{"formula": "L12 Pd₃Ti", "xc": "LDA", "density of states within about 0.2 eV of the Fermi energy [states/eV per atom]": 0.622, "average Fermi velocity [10⁵ m/s]": 1.953}
{"formula": "In₆Zr", "sg": "Fm-3m, cubic", "xc": "PET-MAD-S 1.6 (machine-learned potential)", "polycrystalline longitudinal elastic wave velocity vl [km s⁻¹]": 3.315, "speed of sound (shear waves, polycrystal) [km s⁻¹]": 1.770, "Debye temperature derived from elastic moduli [K]": 200.8}
{"formula": "Pd₄CoFe₅", "sg": "Cmmm, orthorhombic", "xc": "r²SCAN", "magnetic moment per atom [μB per atom]": 1.82}
{"formula": "GaIn₂Sb₃", "sg": "C2/m, monoclinic", "case": "atomic ordering with Immm symmetry", "xc": "GGA-PBEsol", "density of states within about 0.4 eV of the Fermi energy [states/eV per atom]": 0.565}
{"formula": "LaAgRb₂Cl₆", "sg": "Fm-3m, cubic", "case": "under biaxial strain of +1.5% in the (110) plane, other dimensions fixed", "xc": "HSE06@PBE", "theoretical band gap [eV]": 4.89}
{"formula": "CaGe2O5", "sg": "P-1", "case": "at 12 GPa", "xc": "HSE", "theoretical band gap [eV]": 5.33}
{"formula": "HfCu₂Cs₂Se₄", "sg": "P2, monoclinic", "case": "C222 ordering, 100% unlike pairs", "xc": "r²SCAN", "average volume per atom [Å^3/atom]": 28.7}
{"formula": "Ga₂Li₂SiS₆", "sg": "Cc, monoclinic", "xc": "r²SCAN+D3(BJ)-ATM", "conduction-band effective mass [m_e]": 0.46}
{"formula": "ScNi2Cd", "sg": "Fm-3m", "xc": "GGA-PBEsol", "theoretical band gap [eV]": 0.00}
{"formula": "AlCu₂Ti", "sg": "P6₃/mmc, hexagonal", "xc": "HSEsol", "density of states within about 0.2 eV of the Fermi energy [states/eV per atom]": 0.253}
{"formula": "Sc₃Si", "sg": "Pm-3m, cubic", "xc": "r²SCAN", "density of states within about 0.4 eV of the Fermi energy [states/eV per atom]": 1.406}
{"formula": "Ba4Ta2O9", "sg": "P63/m", "case": "at 4 GPa", "xc": "LDA", "theoretical direct band gap [eV]": 4.017}
{"formula": "Cr3W3Ge2", "sg": "R32", "xc": "MACE-MPA-0 (machine-learned potential)", "remark": "without LO-TO splitting", "ω_max(Γ) [cm⁻¹]": 212}
{"formula": "Lu3Ru2Pt", "sg": "P4/mmm", "xc": "LDA", "remark": "doubtful: it includes the strain energy of another functional's geometry", "formation energy from the elements [eV per atom]": -0.69}
{"formula": "RbSeO₂F", "sg": "P2₁/m, monoclinic", "case": "biaxial ε∥ = +1.6%, (001) plane", "xc": "r²SCAN", "conduction-band effective mass [m_e]": 1.32}
{"formula": "TaAuF₆", "sg": "P4₂/mcm, tetragonal", "case": "with the lattice vectors of AgTaF₆", "xc": "r²SCAN0+SOC", "theoretical band gap [eV]": 4.20}
{"formula": "Co₄Mn₃Si", "sg": "I4/mmm, tetragonal", "xc": "PET-OMat-S (machine-learned potential)", "G_Hill [GPa]": 101.6, "VRH-averaged elastic modulus E [GPa]": 262.7, "c11 [GPa]": 375.3, "c12 [GPa]": 96.10, "c13 [GPa]": 167.7, "c33 [GPa]": 293.6}
{"formula": "HgZnSb", "sg": "P6₃mc, hexagonal", "case": "with the lattice vectors of ZnAuSb", "xc": "HSE", "remark": "doubtful", "density of states within about 0.2 eV of the Fermi energy [states/eV per atom]": 0.254}
{"formula": "BiCaO₃", "sg": "R-3, rhombohedral", "xc": "r²SCAN+D3(BJ)", "orientationally averaged effective hole mass (harmonic average) [m_e]": 1.323, "median optical transition energy [eV]": 4.797}
{"formula": "ordered SbGaS₀.₅Se₂.₅", "sg": "Cm, monoclinic", "case": "[001] axis strained uniaxially by -0.75%", "xc": "rev-vdW-DF2", "average volume per atom [Å^3/atom]": 24.5}
{"formula": "spinel Ti₂MgO₄", "xc": "r²SCAN", "density of states within about 0.4 eV of the Fermi energy [states/eV per atom]": 0.437, "spin polarization near the Fermi level [%]": 77.35, "largest local magnetic moment (spin contribution) [Bohr magnetons]": 0.811}
{"formula": "HfTi3C3Si", "sg": "R3m", "case": "-0.5% uniaxial strain along [0001]", "xc": "LDA", "density of states within about 0.2 eV of the Fermi energy [states/eV per atom]": 0.282}
{"formula": "CdLi₂SiSe₃Te", "sg": "Cm, monoclinic", "xc": "LMBJ", "orientationally averaged effective hole mass (harmonic average) [m_e]": 1.191}
{"formula": "Ca2Pt2GaSn3", "sg": "Cm", "case": "at 0.5 GPa", "xc": "HSE", "theoretical band gap [eV]": 0.00}